## Al₄C₄Th [I4/m, tetragonal], (120) facet
r2SCAN+rVV10 results
surface energy γ: 1.87 J m-2

## Mo₂O₇Sr [P1̄, triclinic]
DFT-r2SCAN results
volume: 14.1 Å³/atom

## C₈GeNb₄Sc₄Zr₂ [R3̄m, rhombohedral]
DFT-r2SCAN results
volume: 13.4 Å³/atom

## CsLaTi2O6 [P4/mmm], (001) surface
DFT-r2SCAN results
surface energy γ: 0.29 J m-2

## CrNb₁₅Ni₈O₄₈ [P1, triclinic]
r2SCAN+U results
ρ: 5.50 g/cm^3
signed distance to the hull of all other phases (positive above): 23 meV atom⁻¹

## Be₆Mg₄O₂₅P₆ [P23, cubic], (110) facet
DFT-r2SCAN results
remark: may be polar
surface energy γ: 1.06 J m-2

## YCoGa [Pnma]
DFT-r2SCAN results
enthalpy of formation: -0.46 eV per atom

## SrMgHf2O6 [P42/nmc]
DFT-r2SCAN results
signed distance to the hull of all other phases (positive above): 60 meV atom⁻¹

## Cs2PtGe2 [Cmcm]
r2SCAN+rVV10 results
ρ: 5.46 g/cm^3
signed distance to the hull of all other phases (positive above): 180 meV atom⁻¹
atomization energy per atom: 3.37 eV per atom
total DOS at the Fermi energy: 0.21 per eV per atom

## double perovskite CdO₆Sr₂W [P2₁/c, monoclinic], (101̄) facet
r2SCAN+rVV10 results
surface energy γ: 1.33 J m-2

## F₇O₁₁Rb₆SbTe₅ [P1̄, triclinic]
r2SCAN+rVV10 results
enthalpy of formation: -1.96 eV per atom

## B₉Li₂N₉Se₈Sn₄ [P3m1, trigonal]
r2SCAN+rVV10 results
net magnetization: 0.00 μB per atom